DFT results

With r2SCAN meta-GGA, we obtain for Hf4CuGaC2 (P-6m2, hexagonal) a σ_abs/V for a small spherical nanoparticle in water at λ = 400–700 nm of 17 μm²/μm³ and a σ_abs/V for a small spherical nanoparticle in water at λ = 700–1350 nm of 6.3 μm²/μm³.
Calculations on Gd(OH)2Br (P21/m, monoclinic) with HSE06 hybrid DFT yield a calculated smallest valence-to-conduction band separation at the same k-point of 5.30 eV.